Relaxed structures from a DFT study of TaC (Fm-3m); in shear on (110) along [1-10]

They can include metastable forms, forms that only their symmetry keeps from distorting, and reference structures, such as a clean host or a free molecule. Many lattices were held, and may come from another functional.

The crystal (TaC), relaxed in r2SCAN with its shear strain held at 1.4% and its other strains free:
{"group": "Fmmm", "cell": {"a": 4.431, "b": 4.462, "c": 4.494}, "sites": [["C", "4b", 0, 0, 0.5], ["Ta", "4a", 0, 0, 0]]}

The crystal (TaC), relaxed in r2SCAN with its shear strain held at 3.5% and its other strains free:
{"group": "C2/m", "cell": {"a": 4.389, "b": 4.461, "c": 3.156, "beta": 133.94}, "sites": [["C", "2b", 0, 0.5, 0], ["Ta", "2a", 0, 0, 0]]}

The crystal (TaC), relaxed in r2SCAN with its shear strain held at 7% and its other strains free:
{"group": "C2/m", "cell": {"a": 4.328, "b": 4.458, "c": 3.159, "beta": 132.76}, "sites": [["C", "2b", 0, 0.5, 0], ["Ta", "2a", 0, 0, 0]]}

The crystal (TaC), relaxed in r2SCAN with its shear strain held at 10.5% and its other strains free:
{"group": "C2/m", "cell": {"a": 4.278, "b": 4.452, "c": 3.163, "beta": 131.45}, "sites": [["C", "2b", 0, 0.5, 0], ["Ta", "2a", 0, 0, 0]]}

The crystal (TaC), relaxed in r2SCAN with its shear strain held at 14% and its other strains free:
{"group": "C2/m", "cell": {"a": 4.242, "b": 4.442, "c": 3.167, "beta": 129.98}, "sites": [["C", "2b", 0, 0.5, 0], ["Ta", "2a", 0, 0, 0]]}

The crystal (TaC), relaxed in r2SCAN with its shear strain held at 17.5% and its other strains free:
{"group": "C2/m", "cell": {"a": 4.216, "b": 4.431, "c": 3.167, "beta": 128.33}, "sites": [["C", "2b", 0, 0.5, 0], ["Ta", "2a", 0, 0, 0]]}

The crystal (TaC), relaxed in r2SCAN with its shear strain held at 21% and its other strains free:
{"group": "C2/m", "cell": {"a": 4.204, "b": 4.415, "c": 3.162, "beta": 126.49}, "sites": [["C", "2b", 0, 0.5, 0], ["Ta", "2a", 0, 0, 0]]}

The crystal (TaC), relaxed in r2SCAN with its shear strain held at 24.5% and its other strains free:
{"group": "C2/m", "cell": {"a": 4.202, "b": 4.397, "c": 3.154, "beta": 124.51}, "sites": [["C", "2b", 0, 0.5, 0], ["Ta", "2a", 0, 0, 0]]}

The crystal (TaC), relaxed in r2SCAN with its shear strain held at 22.75% and its other strains free:
{"group": "C2/m", "cell": {"a": 4.202, "b": 4.406, "c": 3.159, "beta": 125.51}, "sites": [["C", "2b", 0, 0.5, 0], ["Ta", "2a", 0, 0, 0]]}

The crystal (TaC), relaxed in r2SCAN with its shear strain held at 19.76% and its other strains free:
{"group": "C2/m", "cell": {"a": 4.207, "b": 4.421, "c": 3.164, "beta": 127.15}, "sites": [["C", "2b", 0, 0.5, 0], ["Ta", "2a", 0, 0, 0]]}

The crystal (TaC), relaxed in PBEsol with its shear strain held at 1.4% and its other strains free:
{"group": "C2/m", "cell": {"a": 4.411, "b": 4.441, "c": 3.14, "beta": 134.59}, "sites": [["C", "2b", 0, 0.5, 0], ["Ta", "2a", 0, 0, 0]]}

The crystal (TaC), relaxed in PBEsol with its shear strain held at 3.5% and its other strains free:
{"group": "C2/m", "cell": {"a": 4.369, "b": 4.44, "c": 3.141, "beta": 133.94}, "sites": [["C", "2b", 0, 0.5, 0], ["Ta", "2a", 0, 0, 0]]}

The crystal (TaC), relaxed in PBEsol with its shear strain held at 7% and its other strains free:
{"group": "C2/m", "cell": {"a": 4.308, "b": 4.438, "c": 3.143, "beta": 132.74}, "sites": [["C", "2b", 0, 0.5, 0], ["Ta", "2a", 0, 0, 0]]}

The crystal (TaC), relaxed in PBEsol with its shear strain held at 10.5% and its other strains free:
{"group": "C2/m", "cell": {"a": 4.258, "b": 4.433, "c": 3.146, "beta": 131.4}, "sites": [["C", "2b", 0, 0.5, 0], ["Ta", "2a", 0, 0, 0]]}

The crystal (TaC), relaxed in PBEsol with its shear strain held at 14% and its other strains free:
{"group": "C2/m", "cell": {"a": 4.221, "b": 4.425, "c": 3.146, "beta": 129.89}, "sites": [["C", "2b", 0, 0.5, 0], ["Ta", "2a", 0, 0, 0]]}

The crystal (TaC), relaxed in PBEsol with its shear strain held at 17.5% and its other strains free:
{"group": "C2/m", "cell": {"a": 4.196, "b": 4.414, "c": 3.143, "beta": 128.17}, "sites": [["C", "2b", 0, 0.5, 0], ["Ta", "2a", 0, 0, 0]]}

The crystal (TaC), relaxed in PBEsol with its shear strain held at 24.5% and its other strains free:
{"group": "C2/m", "cell": {"a": 4.183, "b": 4.382, "c": 3.122, "beta": 124.23}, "sites": [["C", "2b", 0, 0.5, 0], ["Ta", "2a", 0, 0, 0]]}

The crystal (TaC), relaxed in PBEsol with its shear strain held at 22.75% and its other strains free:
{"group": "C2/m", "cell": {"a": 4.183, "b": 4.391, "c": 3.13, "beta": 125.27}, "sites": [["C", "2b", 0, 0.5, 0], ["Ta", "2a", 0, 0, 0]]}

The crystal (TaC), relaxed in PBEsol with its shear strain held at 21% and its other strains free:
{"group": "C2/m", "cell": {"a": 4.184, "b": 4.399, "c": 3.135, "beta": 126.28}, "sites": [["C", "2b", 0, 0.5, 0], ["Ta", "2a", 0, 0, 0]]}

The crystal (TaC), relaxed in RPBE with its shear strain held at 1.4% and its other strains free:
{"group": "C2/m", "cell": {"a": 4.465, "b": 4.496, "c": 3.179, "beta": 134.59}, "sites": [["C", "2b", 0, 0.5, 0], ["Ta", "2a", 0, 0, 0]]}

The crystal (TaC), relaxed in RPBE with its shear strain held at 3.5% and its other strains free:
{"group": "C2/m", "cell": {"a": 4.423, "b": 4.495, "c": 3.18, "beta": 133.94}, "sites": [["C", "2b", 0, 0.5, 0], ["Ta", "2a", 0, 0, 0]]}

The crystal (TaC), relaxed in RPBE with its shear strain held at 7% and its other strains free:
{"group": "C2/m", "cell": {"a": 4.361, "b": 4.492, "c": 3.184, "beta": 132.76}, "sites": [["C", "2b", 0, 0.5, 0], ["Ta", "2a", 0, 0, 0]]}

The crystal (TaC), relaxed in RPBE with its shear strain held at 10.5% and its other strains free:
{"group": "C2/m", "cell": {"a": 4.311, "b": 4.486, "c": 3.188, "beta": 131.45}, "sites": [["C", "2b", 0, 0.5, 0], ["Ta", "2a", 0, 0, 0]]}

The crystal (TaC), relaxed in RPBE with its shear strain held at 14% and its other strains free:
{"group": "C2/m", "cell": {"a": 4.275, "b": 4.477, "c": 3.192, "beta": 129.98}, "sites": [["C", "2b", 0, 0.5, 0], ["Ta", "2a", 0, 0, 0]]}

The crystal (TaC), relaxed in RPBE with its shear strain held at 17.5% and its other strains free:
{"group": "C2/m", "cell": {"a": 4.251, "b": 4.464, "c": 3.193, "beta": 128.34}, "sites": [["C", "2b", 0, 0.5, 0], ["Ta", "2a", 0, 0, 0]]}

The crystal (TaC), relaxed in RPBE with its shear strain held at 21% and its other strains free:
{"group": "C2/m", "cell": {"a": 4.239, "b": 4.448, "c": 3.191, "beta": 126.53}, "sites": [["C", "2b", 0, 0.5, 0], ["Ta", "2a", 0, 0, 0]]}

The crystal (TaC), relaxed in RPBE with its shear strain held at 24.5% and its other strains free:
{"group": "C2/m", "cell": {"a": 4.237, "b": 4.43, "c": 3.185, "beta": 124.6}, "sites": [["C", "2b", 0, 0.5, 0], ["Ta", "2a", 0, 0, 0]]}

The crystal (TaC), relaxed in RPBE with its shear strain held at 22.75% and its other strains free:
{"group": "C2/m", "cell": {"a": 4.238, "b": 4.438, "c": 3.189, "beta": 125.58}, "sites": [["C", "2b", 0, 0.5, 0], ["Ta", "2a", 0, 0, 0]]}

The crystal (TaC), relaxed in RPBE with its shear strain held at 19.44% and its other strains free:
{"group": "C2/m", "cell": {"a": 4.243, "b": 4.455, "c": 3.192, "beta": 127.35}, "sites": [["C", "2b", 0, 0.5, 0], ["Ta", "2a", 0, 0, 0]]}
